Calculated properties

1. hexagonal boron nitride, V_B–C_B complex, at the measured lattice, charge -1, Cs symmetry: RPBE smallest bond length r(C–N) at the defect centre 1.279 Å
2. wurtzite aluminium nitride, C_N, charge +4, Cs symmetry: PBEsol at r²SCAN's lattice d(C–N) at the defect 1.297 Å